First-principles data

ordered MgS₀.₂₅Se₀.₂₅Te₀.₅ (No. 99) / PET-OMAD-S (machine-learned potential) / V/N 23 Å^3/atom
As4SeO (Pc), at 4 GPa / rev-vdW-DF2 / longest center-to-vertex distance in the O coordination polyhedron 1.735 angstrom / volumetric change -8.199 %
CuFeOTe (P4/nmm, No. 129), (001)-plane biaxial strain: -1.2% / rev-vdW-DF2 / V/N 18 Å^3/atom
K$_{3}$NiFeO$_{4}$ (Cmcm, No. 63) / PBE+U / maximum atom-resolved spin moment 2.990 μ_B